Calculated properties

Formula, Symmetry, Case, Functional, Remark, Calculated band gap [eV]
O₉Si₄Sn, "C2, no. 5", at a pressure of 1.5 GPa, GW (G0W0@r2SCAN), -, 5.43
HfSe₈Ti₃, "C2/m, no. 12", at a pressure of 2 GPa, GFN1-xTB (tight binding), doubtful: it relaxed to a cell whose proportions differ from the given one's by over 8%, 0.00
AuBa₅Zn₄, "P4/mmm, no. 123", -, HSE06, -, 0.00
Ba₃Hf₂O₇, "I4/mmm, no. 139", -, PBEsol, -, 3.56
MoNb₂O₈, "Cmm2, no. 35", -, PBEsol0, -, 3.19
Al₁₂CoNi, "P1̄, no. 2", -, HSEsol, -, 0.00
orthorhombic KNbO₃, -, under +3% shear between [001] and [100], r²SCAN, "doubtful: the cells may differ in a second way, such as a distortion that only some of them made, so their differences needn't come from the stated change", 2.57
HfO₈Ti₂Zr, "P422, no. 89", -, HSE06, -, 4.66